{"compound": "Pt7Ge3Si", "space_group": "P-6m2", "method": "r2SCAN meta-GGA", "remark": "doubtful: it relaxed to a cell whose proportions differ from the given one's by over 8%", "atomic volume [A^3/atom]": 16.1}
{"compound": "CdN₄H₈Cl₂", "space_group": "C2/m, monoclinic", "method": "LAK", "remark": "doubtful: it includes the strain energy of another functional's geometry", "E_f [eV atom⁻¹]": -0.49}